Simulation summary

According to MACE-MPA-0 (machine-learned potential), Al2CO in No. 166 (+2% biaxial strain in the (11-20) plane) has a volume of 10.6 Å^3/atom.

According to r2SCAN+rVV10, TaNb2S2Se4 in P3m1 has a volume of 21.3 Å^3/atom.

At the DFT-LDA level, ZrCuIn in No. 194 shows a volume of 17.3 Å^3/atom.

According to PET-MAD-S 1.6 (machine-learned potential), Ag2HgSnS3Se in No. 8 (-2% uniaxial strain along [010]) has a volume of 25.3 Å^3/atom.

According to DFT (r2SCAN), Rb2AuBr3Cl in No. 38 has a volume of 36.5 Å^3/atom.

According to SevenNet-l3i5 (machine-learned potential), ordered Sn0.4Si0.2Ge0.4 in No. 44 has a volume of 27.1 Å^3/atom.

At the DFT (r2SCAN) level, PdPtIn2 in Fm-3m shows a volume of 17.5 Å^3/atom.

According to rVV10, TiSn2S2Se4 in No. 12 has a volume of 24.6 Å^3/atom.

At the DFT (r2SCAN) level, TiPd2 in I4/mmm (-3% uniaxial strain along [001]) shows a volume of 15.1 Å^3/atom.

At the PET-OMat-S (machine-learned potential) level, MgCuO2 in No. 67 shows a volume of 9.7 Å^3/atom.

According to DFT (PBEsol), B2 TiCo in No. 221 has a volume of 12.7 Å^3/atom.

At the optB88-vdW level, ordered In0.25Ga0.75P0.5As0.5 in No. 38 shows a volume of 24.0 Å^3/atom.

According to WC, MgInGa4Se8 in No. 216 has a volume of 23.3 Å^3/atom.

At the rigid-ion Morse (force field) level, ordered Sn0.5Si0.5O2 in No. 13 shows a volume of 10.3 Å^3/atom.

According to rVV10, InGa3Te3Se in P3m1 (+0.75% biaxial strain in the (0001) plane) has a volume of 31.8 Å^3/atom.

At the DFT (PBEsol) level, CaYPt2 in No. 5 shows a volume of 21.8 Å^3/atom.